Al(N(CH3)2)2(ads) on IrAl(110) terminated by a mixed Al/Ir layer was studied in rev-vdW-DF2, where its nearest-neighbour Al_ads–Ir_surf distance equals 2.48 angstrom, its shortest bond from adsorbate Al to surface Al equals 2.65 angstrom, its nearest-neighbour N_ads–Al_surf distance equals 2.16 angstrom, its internal Al-N bond length of the adsorbate equals 1.91 angstrom and its internal C-N bond length of the adsorbate equals 1.48 angstrom.